| crystal | symmetry | case | method | remark | result |
|---|---|---|---|---|---|
| Ni4Pd3Co2 | C2/m, monoclinic | (110) slab, thickness t = 10.2 Å | hybrid DFT (HSE06) | - | DOS near EF (about ±0.2 eV) 0.240 states/eV per atom; spin polarisation near the Fermi level -7.44 %; maximum local spin moment 2.392 Bohr magnetons |
| ZnCu2La3 | P4/mmm, tetragonal | (110) slab, thickness t = 5.1 Å | rev-vdW-DF2 | doubtful | DOS near EF (about ±0.2 eV) 1.409 states/eV per atom |
| IrNb8 | Fmmm, orthorhombic | (001) slab, thickness t = 13.7 Å | DFT (r2SCAN) | - | DOS near EF (about ±0.2 eV) 0.902 states/eV per atom |
| RhIrLa2B2N2 | P-4m2, tetragonal | - | hybrid DFT (HSE06) | - | DOS near EF (about ±0.2 eV) 0.154 states/eV per atom |
| La3GeN | - | (100) film, about 10 Å thick (on the ordered crystal's own axes) | DFT-LDA | - | DOS near EF (about ±0.2 eV) 0.814 states/eV per atom |
| ZrTiNbN3 | I4mm | (110) surface, 8.8 Å film | DFT (r2SCAN) | - | DOS near EF (about ±0.2 eV) 0.376 states/eV per atom |
| CaZrP | P4/nmm | (100) surface, 14.4 Å film | DFT (PBEsol) | - | DOS near EF (about ±0.2 eV) 0.665 states/eV per atom |
| Cu3Sr | R-3m, rhombohedral | - | TASK | - | DOS near EF (about ±0.2 eV) 0.307 states/eV per atom; avg. Fermi velocity vF 7.779 10⁵ m/s |
| PdCoSi | P4/nmm, tetragonal | (100) slab, thickness t = 7.0 Å | BEEF-vdW | - | DOS near EF (about ±0.2 eV) 0.875 states/eV per atom |
| NiTa8 | I4/mmm, tetragonal | (100) slab, thickness t = 9.5 Å | HSEsol | - | DOS near EF (about ±0.2 eV) 0.719 states/eV per atom |
| Zn2AgMg | I-4m2, tetragonal | (100) slab, thickness t = 4.1 Å | DFT (r2SCAN) | doubtful | DOS near EF (about ±0.2 eV) 0.299 states/eV per atom |
| Ag3CaSr2 | P-3m1, trigonal | (10-10) slab, thickness t = 9.3 Å | DFT (r2SCAN) | - | DOS near EF (about ±0.2 eV) 0.704 states/eV per atom |
| Al2CoY | Cmcm, orthorhombic | (001) slab, thickness t = 3.5 Å | hybrid DFT (HSE06) | doubtful | DOS near EF (about ±0.2 eV) 0.556 states/eV per atom |
| Al2CuNi2Ti | Amm2, orthorhombic | - | MVS | - | DOS near EF (about ±0.2 eV) 0.675 states/eV per atom |
| Sn3Co2 | P6_3/mmc, hexagonal | (0001) slab, thickness t = 18.9 Å | optB86b-vdW | - | DOS near EF (about ±0.2 eV) 0.722 states/eV per atom |
| NiFeTi4 | - | thin (110)-oriented layer, thickness ~8 Å, Co replacing the outermost Fe atoms | DFT (r2SCAN) | - | DOS near EF (about ±0.2 eV) 1.083 states/eV per atom |